Simulation summary

Q: What does DFT (PBE) give for Ni2LaGe2 (#139)?
A: The average volume per atom is 17.6 Å3/atom.

Task: estimate the DFT (PBE) result for Sn2CuAu (#58) (+2% uniaxial strain along [001]).
Answer: longest Au bond length in the first coordination shell 2.880 angstrom and average lateral strain -0.698 %